Compound; Case; Method; Remark; Result
gaseous Ni(CO)3(N2); name: tricarbonyl(dinitrogen)nickel; G0W0@ωB97X-D3(BJ)//ωB97X-D3(BJ); not checked against measurements; "binding energy of occupied level 7 (counted from the highest, with levels of like energy grouped) 16.6 eV; binding energy of occupied level 8 (counted from the highest, with levels of like energy grouped) 17.0 eV; binding energy of occupied level 9 (counted from the highest, with levels of like energy grouped) 19.1 eV; binding energy of occupied level 10 (counted from the highest, with levels of like energy grouped) 19.8 eV; binding energy of occupied level 11 (counted from the highest, with levels of like energy grouped) 35.1 eV; binding energy of occupied level 12 (counted from the highest, with levels of like energy grouped) 35.2 eV"
gaseous MnF; name: manganese monofluoride; G0W0@ωB97X-D3(BJ)//ωB97X-D3(BJ); not checked against measurements; "binding energy of occupied level 7 (counted from the highest, with levels of like energy grouped) 14.6 eV; binding energy of occupied level 8 (counted from the highest, with levels of like energy grouped) 15.3 eV; binding energy of occupied level 9 (counted from the highest, with levels of like energy grouped) 34.2 eV"
gaseous ZrF4(OMe2); name: (dimethyl ether)tetrafluorozirconium; G0W0@ωB97X-D3(BJ)//ωB97X-D3(BJ); not checked against measurements; "binding energy of occupied level 7 (counted from the highest, with levels of like energy grouped) 15.4 eV; binding energy of occupied level 8 (counted from the highest, with levels of like energy grouped) 15.6 eV; binding energy of occupied level 9 (counted from the highest, with levels of like energy grouped) 15.7 eV; binding energy of occupied level 10 (counted from the highest, with levels of like energy grouped) 17.7 eV; binding energy of occupied level 11 (counted from the highest, with levels of like energy grouped) 17.9 eV; binding energy of occupied level 12 (counted from the highest, with levels of like energy grouped) 22.7 eV"
gaseous SnH(NMe2)2; name: bis(dimethylamido)hydridotin; G0W0@ωB97X-D3(BJ)//ωB97X-D3(BJ); not checked against measurements; "binding energy of occupied level 7 (counted from the highest, with levels of like energy grouped) 11.2 eV; binding energy of occupied level 8 (counted from the highest, with levels of like energy grouped) 11.4 eV; binding energy of occupied level 9 (counted from the highest, with levels of like energy grouped) 13.0 eV; binding energy of occupied level 10 (counted from the highest, with levels of like energy grouped) 13.7 eV; binding energy of occupied level 11 (counted from the highest, with levels of like energy grouped) 13.8 eV; binding energy of occupied level 12 (counted from the highest, with levels of like energy grouped) 14.1 eV"
gaseous pyrazole; -; G0W0@ωB97X-D3(BJ)//ωB97X-D3(BJ); -; "binding energy of occupied level 7 (counted from the highest, with levels of like energy grouped) 15.5 eV; binding energy of occupied level 8 (counted from the highest, with levels of like energy grouped) 18.3 eV; binding energy of occupied level 9 (counted from the highest, with levels of like energy grouped) 19.7 eV"
gaseous TiCp2Cl2; name: dichlorobis(cyclopentadienyl)titanium; G0W0@ωB97X-D3(BJ)//ωB97X-D3(BJ); not checked against measurements; "binding energy of occupied level 7 (counted from the highest, with levels of like energy grouped) 10.9 eV; binding energy of occupied level 8 (counted from the highest, with levels of like energy grouped) 11.3 eV; binding energy of occupied level 9 (counted from the highest, with levels of like energy grouped) 11.4 eV; binding energy of occupied level 10 (counted from the highest, with levels of like energy grouped) 13.6 eV; binding energy of occupied level 11 (counted from the highest, with levels of like energy grouped) 13.6 eV; binding energy of occupied level 12 (counted from the highest, with levels of like energy grouped) 14.2 eV"
gaseous YH2(NH2); name: amidodihydridoyttrium; G0W0@ωB97X-D3(BJ)//ωB97X-D3(BJ); not checked against measurements; "binding energy of occupied level 7 (counted from the highest, with levels of like energy grouped) 32.5 eV; binding energy of occupied level 8 (counted from the highest, with levels of like energy grouped) 33.1 eV"
gaseous Sc(NH2)(NEtMe)2; name: amidobis(ethylmethylamido)scandium; G0W0@ωB97X-D3(BJ)//ωB97X-D3(BJ); not checked against measurements; "binding energy of occupied level 7 (counted from the highest, with levels of like energy grouped) 12.2 eV; binding energy of occupied level 8 (counted from the highest, with levels of like energy grouped) 12.5 eV; binding energy of occupied level 9 (counted from the highest, with levels of like energy grouped) 12.8 eV; binding energy of occupied level 10 (counted from the highest, with levels of like energy grouped) 13.2 eV; binding energy of occupied level 11 (counted from the highest, with levels of like energy grouped) 13.6 eV; binding energy of occupied level 12 (counted from the highest, with levels of like energy grouped) 13.6 eV"
gaseous MoCl(CO)3; name: tricarbonylchloromolybdenum; G0W0@ωB97X-D3(BJ)//ωB97X-D3(BJ); not checked against measurements; "binding energy of occupied level 7 (counted from the highest, with levels of like energy grouped) 12.7 eV; binding energy of occupied level 8 (counted from the highest, with levels of like energy grouped) 15.2 eV; binding energy of occupied level 9 (counted from the highest, with levels of like energy grouped) 15.6 eV; binding energy of occupied level 10 (counted from the highest, with levels of like energy grouped) 16.0 eV; binding energy of occupied level 11 (counted from the highest, with levels of like energy grouped) 16.3 eV; binding energy of occupied level 12 (counted from the highest, with levels of like energy grouped) 16.7 eV"
gaseous Ca(allyl); name: (allyl)calcium; G0W0@ωB97X-D3(BJ)//ωB97X-D3(BJ); not checked against measurements; "binding energy of occupied level 7 (counted from the highest, with levels of like energy grouped) 15.9 eV; binding energy of occupied level 8 (counted from the highest, with levels of like energy grouped) 18.3 eV; binding energy of occupied level 9 (counted from the highest, with levels of like energy grouped) 21.2 eV; binding energy of occupied level 10 (counted from the highest, with levels of like energy grouped) 24.8 eV"
gaseous Co(EtCp)(OH); name: (ethylcyclopentadienyl)(hydroxo)cobalt; G0W0@ωB97X-D3(BJ)//ωB97X-D3(BJ); not checked against measurements; "binding energy of occupied level 7 (counted from the highest, with levels of like energy grouped) 10.4 eV; binding energy of occupied level 8 (counted from the highest, with levels of like energy grouped) 10.4 eV; binding energy of occupied level 9 (counted from the highest, with levels of like energy grouped) 10.7 eV; binding energy of occupied level 10 (counted from the highest, with levels of like energy grouped) 10.9 eV; binding energy of occupied level 11 (counted from the highest, with levels of like energy grouped) 12.0 eV; binding energy of occupied level 12 (counted from the highest, with levels of like energy grouped) 12.2 eV"
gaseous HfOBr; name: bromooxohafnium; G0W0@ωB97X-D3(BJ)//ωB97X-D3(BJ); not checked against measurements; "binding energy of occupied level 7 (counted from the highest, with levels of like energy grouped) 23.5 eV; binding energy of occupied level 8 (counted from the highest, with levels of like energy grouped) 26.5 eV"